Computed values

compound  system  theory  result
hydroxyl-terminated α-Al2O3(0001), 15.3 bridging OH per nm²  reaction O-AlMe2* + H2O2 → O-AlMe(OMe)* + H2O (oxidant's insertion; following O-H* + AlMe3 → O-AlMe2* + CH4; the grafted Al is bonded to one O and one OH of the surface), surface supercell of 1.37 nm²  r2SCAN+rVV10  d(Al–O) at the TS (bond formed) 1.96 angstrom; d(C–O) at the TS (bond formed) 2.41 angstrom; d(H–O) at the TS (bond formed) 1.97 angstrom; d(Al–C) at the TS (bond cleaved) 2.11 angstrom; TS bond length of the O–O bond that is cleaved 1.68 angstrom; d(O–H) at the TS (bond cleaved) 0.98 angstrom
α-cristobalite SiO2(101) with 4.9 single silanols per nm²  reaction O-SiMe3* + [AlMe2(OiPr)]2 → O-Al2Me3(OiPr)2* + SiMe4 (inhibitor's displacement; following O-H* + SiMe3(NMe2) → O-SiMe3* + HNMe2; the grafted Si is bonded to one O of the surface), 1.63 nm² cell  r2SCAN+rVV10  d(Al–O) at the TS (bond formed) 4.87 angstrom; d(Si–C) at the TS (bond formed) 1.98 angstrom; d(Si–O) at the TS (bond cleaved) 2.34 angstrom; d(Al–C) at the TS (bond cleaved) 2.18 angstrom; lower bound on ν‡ (imaginary mode, absolute value) 80 cm⁻¹